Within r2SCAN molecular dynamics, the recoil ejection of SiF from the surface of hydroxylated α-cristobalite SiO$_{2}$(101) (4.9 OH/nm², as single silanols) with 0.6 HF/nm² added (COM kick to SiF along the outward normal, E$_{recoil}$ = 27.94 eV, 3 Si-O bonds to slab, group's Si at depth 3.13 Å from topmost atom, A$_{cell}$ = 1.63 nm², T = 0 K, one run) is found to have a restoring force on the SiF group at t = 52.11 fs of 2.77 eV/Å, a restoring force on the SiF group at t = 64.11 fs of 2.02 eV/Å, a restoring force on the SiF group at t = 79.04 fs of 1.14 eV/Å, a restoring force on the SiF group at t = 93.93 fs of 0.86 eV/Å and a restoring force on the SiF group at t = 111.93 fs of 0.28 eV/Å.